- cubic Ba2BiTaO6 (Fm-3m): DFT (LDA) mean atomic volume 15.3 A^3/atom
- Mg₂AgGaTe₄ (I4̄2m), under uniaxial strain of +1.5% in the [001] direction: TM energy relative to the unstrained structure 0.311 meV atom⁻¹, uniaxial stress σ (positive in tension) 0.277 GPa
- Fe2InB2 (Cmmm): DFT-PBEsol mean atomic volume 10.1 A^3/atom
- AlGa3P3As (Pm): PET-OMAD-S (machine-learned potential) (remark: without LO-TO splitting) highest phonon wavenumber at q = 0 (without LO–TO splitting) 425 1/cm